DFT results

At the r2SCAN meta-GGA level, cubic Al1 Ba1 Hf1 La1 O6 (space group F-43m) shows a formation enthalpy of -3.54 eV per atom.
At the r²SCAN+rVV10 level, trigonal I6 Li2 Pt1 (space group P-31m) shows a formation enthalpy of -0.58 eV per atom.
At the DFT (PBE) level, Tb3W2B10 (space group P6/mmm) shows a formation enthalpy of -0.48 eV per atom.
At the r2SCAN meta-GGA level, Nb4WN3H2 (space group P-6m2) shows a formation enthalpy of -0.76 eV per atom.
According to r²SCAN+D4, NH4Cl3 (space group R3m) has a formation enthalpy of -0.55 eV per atom.
According to DFT (PBE), Ta2CoB2 (space group Immm) has a formation enthalpy of -0.69 eV per atom.
At the DFT (PBE) level, tetragonal Al4 Ir1 Si2 Tb1 (space group P4/mmm) shows a formation enthalpy of -0.56 eV per atom.
According to r²SCAN+rVV10, K4CoNiP4 (space group C2/m) has a formation enthalpy of -0.51 eV per atom.